Simulation summary

| crystal | symmetry | case | theory | remark | result |
|---|---|---|---|---|---|
| CaIn$_{5}$Pd | P4/mmm | - | PBEsol | - | elastic constant C33 96.22 GPa; elastic constant C44 24.87 GPa; Poisson's ratio (Hill average) 0.298; longitudinal speed of sound in a polycrystal 3.597 km/s; transverse speed of sound in a polycrystal 1.928 km/s; elastic Debye temperature 224.9 K |
| CaSrZn | P4/nmm | - | HSE06 | - | bulk modulus 21 GPa |
| O$_{4}$SiZn$_{2}$-II | - | - | PBEsol | without LO-TO splitting | highest zone-center phonon frequency 909 cm⁻¹ |
| CoIr$_{5}$ | P4/mmm | - | r2SCAN | - | lattice constant a 2.704 Å; lattice constant c 11.23 Å; density 20.62 g/cm³; mean distance to the nearest neighbour 2.653 Å; mean distance from Co to its 12 nearest neighbours 2.636 Å |
| AsGaGe | R-3m | - | r2SCAN | - | volume 23.0 Å³ per atom |
| Ge$_{2}$La$_{2}$Se | R-3m | at p = 6 GPa | HSE06 | - | volume 24.0 Å³ per atom |
| Au$_{2}$Nb$_{2}$Ti | I4/mmm | - | r2SCAN | - | formation energy -0.15 eV per atom |
| Cl$_{6}$NaSr$_{2}$Tl | R3 | - | vdW-DF2 | - | volume 33.0 Å³ per atom |
| CdH$_{6}$Sr$_{2}$ | Fm-3m | - | PET-OMAD-S (machine-learned potential) | - | longitudinal speed of sound in a polycrystal 4.090 km/s; transverse speed of sound in a polycrystal 2.396 km/s; elastic Debye temperature 341.4 K |
| HgMg$_{2}$Se$_{8}$Zn$_{5}$ | P3m1 | - | r2SCAN+rVV10 | - | hole mass (harmonic mean over directions) 0.396 m_e |
| BaMgCu2 | R3m | - | SOGGA | - | density of states within about 0.2 eV of the Fermi level 0.554 states/eV per atom; mean Fermi velocity 4.757 10⁵ m/s; Drude plasma energy (mean over directions) 4.292 eV; Drude plasma energy (in the basal plane) 4.808 eV; Drude plasma energy (along c) 3.003 eV; resistivity times mean free path, ρλ (mean over directions) 17.00 10⁻¹⁶ Ω m² |
| HfZrN2 | I41/amd | - | PBEsol | - | lowest optical phonon at the zone centre (negative if imaginary) 132.6 cm⁻¹; resistivity from phonons at 300 K (in the basal plane) 11.09 μΩ cm; resistivity from phonons at 300 K (along c) 14.52 μΩ cm; electron-phonon coupling constant λ 0.681; electrons' mean free path at 300 K 6.133 nm |
| GeMg$_{4}$S$_{3}$Se$_{2}$ | Cm | - | PBEsol | - | bulk modulus 71 GPa |
| YAg2GaS4 | I-4 | - | PBEsol | - | static dielectric constant 9.5 |
| AsInO$_{4}$ | I4$_{1}$/a | - | LDA | without LO-TO splitting | highest zone-center phonon frequency 753 cm⁻¹ |
| Cl$_{6}$Li$_{2}$Ti | R-3 | - | r2SCAN+D3(BJ) | without LO-TO splitting | highest zone-center phonon frequency 386 cm⁻¹ |